Simulation summary

formula, symmetry, case, functional, "nearest-neighbour Gd–As distance, charge state 0 [Å]", displacement of Gd from the lattice site in charge state 0 [Å]
Al2SbAs, P-4m2, "Gd on Al's site, an ordered alloy", DD-RSH-CAM, 2.78, 0.27